Calculated properties

- GeSe<sub>2</sub> (space group Fd-3m), temperature: 300: Boltzmann equation in the hybrid HSE06 average phonon linewidth as a percentage of frequency at room temperature from a BTE calculation at the HSE06 level 5.51 %
- samarium niobium boride (SmNbB<sub>4</sub>) (space group Cmmm): r2SCAN meta-GGA (remark: 4f moments left out) total magnetic moment per atom 0.00 μB/atom